First-principles data

* SrMgHfTiO6 (Pmmm): GGA-PBEsol (remark: doubtful: the cell and its end members may not have kept one structure) alloy formation enthalpy from the P4/mmm parent compounds Sr₂HfTiO₆ and Mg₂HfTiO₆ 1.270 meV per atom